Within DFT (r2SCAN), LiNbO3-type LiUO<sub>3</sub> is found to have a maximum local magnetic moment of 0.92 Bohr magnetons, a μ<sub>0M</sub> of 0.00 T and an E(lowest non-FM order) − E(FM) of -7 meV per magnetic atom.

When In0.5Ga1.5O3 (alloy) is measured, the band gap is 4.55 eV (PLD film). ordered In<sub>0.5</sub>Ga<sub>1.5</sub>O<sub>3</sub> in Cm was studied in G0W0 from r2SCAN, where its calculated G₀W₀ gap equals 3.91 eV.

A (110) slab of Li<sub>3</sub>IrPd<sub>4</sub>Cd<sub>4</sub>In<sub>4</sub> in Fm-3m was studied in RPBE, where its adsorption energy of atomic carbon at the GGA-RPBE level equals 2.76 eV.

ZrNi<sub>2</sub>Cu<sub>3</sub> in Imm2 was studied in DFT (r2SCAN), where its average vacancy-set energy equals 1.45 eV.

Within hybrid DFT (HSE06), ZnAs<sub>2</sub>O<sub>4</sub> in P4<sub>2</sub>/mbc is found to have a calculated electronic band gap of 4.2 eV.

Within DFT (r2SCAN), Mn2TiTe4 in Pnma is found to have a mean atomic volume of 26 Å3/atom.

Within DFT (r2SCAN), ordered SrGa<sub>0.5</sub>Al<sub>0.5</sub> in R3m is found to have an incompressibility of 26 GPa.

Within DFT (r2SCAN), Mg<sub>5</sub>ZnO<sub>6</sub> in C2/m is found to have an enthalpy of formation of -2.8 eV/atom.

Within hybrid DFT (HSE06), LaCu<sub>3</sub>As<sub>2</sub> in P-3m1 is found to have a calculated electronic band gap of 0.0 eV.

HfRu2Ta3O12 in Cmm2 was studied in DFT (r2SCAN), where its enthalpy of formation equals -2.6 eV/atom.

Within DFT (r2SCAN), Mn3O in P4/nmm is found to have an enthalpy of formation of -0.9 eV/atom.

Within DFT (r2SCAN), Sc<sub>2</sub>Te<sub>2</sub>Se in Immm is found to have a mean atomic volume of 28 Å3/atom.